Calculated properties

NO₃Sc₃ (space group R3̄m) by PBEsol -> E_f -3.09 eV atom⁻¹
NaTe₂Tl (space group I4̄m2) by r2SCAN+rVV10 (remark: doubtful: it includes the strain energy of another functional's geometry) -> E_f -0.37 eV atom⁻¹
Ge₄PbS₅ (space group I4/mmm) by PBE -> E_f -0.28 eV atom⁻¹
O₉Pb₃Ti₂Zr (space group P3̄m1) by PBE -> E_f -2.36 eV atom⁻¹